Computed values

## rhombohedral Ga6N5P [R3], neutral V_N (site 3 of 3), 24-atom supercell
PBEsol+D3(BJ) results
remark: doubtful: the moment doesn't fit the electron count, so bands are partly filled on this k-mesh
net spin magnetic moment per cell: 0.879 μ_B
maximum local spin moment: 0.151 μ_B

## rhombohedral TaWCo9Cu [R3m], Ti_Ta, 1 in every 4 substituted
r²SCAN results
remark: doubtful
lattice parameter a: 5.066 Å
c lattice constant: 18.58 Å
average bond length at the dopant site (12 nearest neighbors): 2.537 Å
volume change per atom: -0.327 %

## D022 VPt3, Sb_V, 1 in every 8 substituted
PET-OMat-S (machine-learned potential) results
substitution energy E_sub: 1.36 eV

## ZrNi2Sn [Fm-3m], (110) surface, 8.8 Å film
BEEF-vdW results
E_surf: 1.52 J/m²

## tetragonal Cd3Se2Te [I-4m2]
GGA-PBEsol results
remark: doubtful: it relaxed to a cell whose proportions differ from the given one's by over 8%
cell volume per atom: 30.1 A^3/atom

## trigonal PtAgBi2 [P-3m1]
mBEEF results
N(E) within ~0.2 eV of E_F: 0.353 states/eV per atom
Fermi-surface average of v_F: 7.606 10⁵ m/s

## rhombohedral SrCa2Mg9 [R-3m]
HISS results
N(E) within ~0.4 eV of E_F: 0.487 states/eV per atom

## (110)-oriented cubic MgIr2In surface [Fm-3m], 11.1 Å thick layer
r²SCAN results
E_surf: 1.82 J/m²

## trigonal Ru3Co2Ni [P3m1]
GGA-PBEsol results
lowest optical-branch frequency at the BZ center (negative for an imaginary mode): 85.77 cm-1

## HfRhNi2 [P4/mmm], neutral Hf vacancy, 32-atom cell
r2SCAN+rVV10 results
N(E) within ~0.4 eV of E_F: 0.731 states/eV per atom
spin polarisation near the Fermi level: -39.67 %
net spin magnetic moment per cell: 7.774 μ_B
maximum local spin moment: 0.543 μ_B

## tetragonal CoAl4 [I4/mmm], Si_Al (12-fold site), 1 in every 36 substituted
optB86b-vdW results
N(E) within ~0.4 eV of E_F: 0.451 states/eV per atom

## orthorhombic Hf3GaN [Cmcm], neutral V_Ga, 30-atom cell, chemical potentials of the pure elements
GGA-PBEsol results
formation enthalpy: 2.99 eV

## (110)-oriented cubic Pd2AuBi surface [Fm-3m], 4.6 Å thick layer
SCAN+rVV10 results
remark: doubtful
N(E) within ~0.2 eV of E_F: 0.679 states/eV per atom

## Rh2Pt7 [P-31m], Ni substituting for Pt (next to 6 Pt and 6 Rh), 1 in 21
vdW-DF results
spin polarisation near the Fermi level: -3.70 %
maximum local spin moment: 0.793 μ_B

## Al5NAs4 [Cm], (010) surface, 7.7 Å film
HSE results
E_surf: 0.64 J/m²

## tetragonal MgLaSn [P4/nmm], neutral C_i, 24-atom supercell
r2SCAN+rVV10 results
N(E) within ~0.4 eV of E_F: 0.559 states/eV per atom

## Sr3YZn4 [P4/mmm], (110) surface, 5.3 Å film
HSE results
remark: doubtful: it includes the strain energy of another functional's geometry
E_surf: 0.61 J/m²

## hexagonal TaMo3S6Se2 [P-6m2], As_S (site 3 of 3), 1 in every 18 substituted
r2SCAN+SOC results
N(E) within ~0.4 eV of E_F: 0.285 states/eV per atom

## trigonal ZrMoWO8 [P3m1]
r2SCAN+D3(BJ) results
remark: doubtful: it relaxed to a cell whose proportions differ from the given one's by over 8%
calculated electronic band gap: 3.71 eV

## orthorhombic RuAl2 [Fddd], Te_Al, 1 in every 32 substituted
r²SCAN results
net spin magnetic moment per cell: 1.012 μ_B
maximum local spin moment: 0.191 μ_B

## rhombohedral Mg3Ag2Al7 [R-3m], neutral Al_Ag, 48-atom supercell
TM results
N(E) within ~0.4 eV of E_F: 0.353 states/eV per atom

## Cr2B [I4/mcm], Co substituting for Cr, 1 in 16
r²SCAN results
N(E) within ~0.4 eV of E_F: 0.721 states/eV per atom

## tetragonal SrMgIn3 [I-4m2], Ag_In (5-fold site), 1 in every 15 substituted
HSE12s results
N(E) within ~0.4 eV of E_F: 0.275 states/eV per atom

## MgZn6Ga2 [Immm], (010) surface, 11.1 Å film
GGA-PBEsol results
workfunction: 4.33 eV